Calculations on C1 O1 Te1 (R3m) (under uniaxial strain of +2% in the [11-20] direction, other dimensions fixed) with SCAN0 yield a calculated direct gap Eg,dir of 5.032 eV.